Calculated properties

triclinic BiPrCaBaO6 [P-1, No. 2] by r2SCAN+rVV10 -> rigidity modulus 50 GPa, Young's modulus E 132 GPa
orthorhombic CuNdSrS3 [Pnma, No. 62] by r²SCAN -> rigidity modulus 38 GPa, Young's modulus E 97 GPa
rhombohedral Er8Eu7BaTe16 [R-3m, No. 166] by r2SCAN+rVV10 -> rigidity modulus 32 GPa, Young's modulus E 79 GPa
trigonal V4Ti2O9 [P-3c1, No. 165] by r2SCAN+rVV10 -> rigidity modulus 94 GPa, Young's modulus E 248 GPa
Ru2Be2Ga [I4/mmm] by r²SCAN -> rigidity modulus 83 GPa, Young's modulus E 219 GPa
LiNbO3-type ULiO3 by r2SCAN+U -> rigidity modulus 60 GPa, Young's modulus E 147 GPa
orthorhombic Mo4Y4O11 [Pbam, No. 55] by r2SCAN+U -> rigidity modulus 61 GPa, Young's modulus E 159 GPa
orthorhombic Ti2HfGe [Cmcm, No. 63] by r²SCAN -> rigidity modulus 73 GPa, Young's modulus E 185 GPa
monoclinic MgAsSe3 [C2/m, No. 12] by r2SCAN+rVV10 -> rigidity modulus 17 GPa, Young's modulus E 41 GPa
orthorhombic SrRb2Br4 [Pbam, No. 55] by r²SCAN -> rigidity modulus 7 GPa, Young's modulus E 18 GPa
Rh9Te16 [P2/m] by r2SCAN+rVV10 -> rigidity modulus 32 GPa, Young's modulus E 82 GPa
orthorhombic Sc2Ba2O5 [Ima2, No. 46] by r²SCAN -> rigidity modulus 51 GPa, Young's modulus E 131 GPa
TiW7 [Im-3m] by PBEsol -> rigidity modulus 137 GPa, Young's modulus E 356 GPa
CdZn3Ge4N8 [P1] by r2SCAN+rVV10 -> rigidity modulus 94 GPa, Young's modulus E 241 GPa
Sr4Hg3Sb [I4/mmm] by r²SCAN -> rigidity modulus 19 GPa, Young's modulus E 49 GPa
rhombohedral MoZnBa2O6 [R-3m, No. 166] by r2SCAN+U -> rigidity modulus 55 GPa, Young's modulus E 144 GPa
monoclinic MoScO2 [C2/c, No. 15] by r2SCAN+U -> rigidity modulus 64 GPa, Young's modulus E 167 GPa
rhombohedral zinc orthostannate [R-3, No. 148] by r2SCAN+rVV10 -> rigidity modulus 37 GPa, Young's modulus E 98 GPa
trigonal CrPrTeO6 [P-31c, No. 163] by r2SCAN+rVV10 -> rigidity modulus 67 GPa, Young's modulus E 177 GPa
Ti6O7 [C2/m] by r²SCAN -> rigidity modulus 97 GPa, Young's modulus E 252 GPa
tetragonal AuSrSi3 [I4mm, No. 107] by r²SCAN -> rigidity modulus 47 GPa, Young's modulus E 119 GPa
trigonal TaTi2O6 [P-31m, No. 162] by r²SCAN -> rigidity modulus 134 GPa, Young's modulus E 339 GPa
rhombohedral ThCoCl [R-3m, No. 166] by r2SCAN+rVV10 -> rigidity modulus 14 GPa, Young's modulus E 38 GPa
orthorhombic GaZnPS [Pmm2, No. 25] by r2SCAN+rVV10 -> rigidity modulus 44 GPa, Young's modulus E 112 GPa